| Crystal | Space group | Case | Theory | Remark | Result |
|---|---|---|---|---|---|
| (110) twin boundary in B20 CoSi | - | - | r2SCAN meta-GGA | a lower structure may exist | minimum Co-Co distance 2.61 angstrom; minimum Co–Si separation 2.15 angstrom; minimum Si-Si distance 2.60 angstrom |
| Σ3 (55-1)/(117)[1-10] asymmetric tilt grain boundary in fluorite CoSi2 | - | - | r2SCAN meta-GGA | may depend on the cell's size | minimum Co-Co distance 2.48 angstrom; minimum Co–Si separation 2.14 angstrom; minimum Si-Si distance 2.49 angstrom |
| Co at the Σ27 (115)[1-10] symmetric tilt grain boundary in fcc Cu | - | taking the place of copper atoms, 3.01 solute atoms per square nanometre | r2SCAN meta-GGA | may depend on the cell's size; the solute's site lies off the boundary plane | minimum Co-Co distance 2.53 angstrom; minimum Co–Cu separation 2.53 angstrom; Bader partial charge on the Co solute 0.18 e; normal expansion relative to the clean grain boundary 0.01 angstrom; μ(Co solute) 1.88 Bohr magnetons |
| hexagonal Co | P63/mmc, hexagonal | constant hydrostatic P = 4 GPa, tension ∥ [2-1-10], other σij relaxed, σ and ε referenced to the state under P alone | DFT (PBEsol) | - | shortest Co–Co bond length at peak stress among bonds present in the unstrained crystal 2.41 angstrom; largest separation of initially neighboring cobalt atoms at the highest stress reached 2.65 angstrom |